Calculated properties

Formula	Space group	Case	Functional	Calculated VBM–CBM gap [eV]
Mg2CdHgZn2Te6	#3	+2.4% biaxial strain parallel to (001)	vdW-DF-cx	0.3
Hf2GeN4	#164	-	HSE	1.2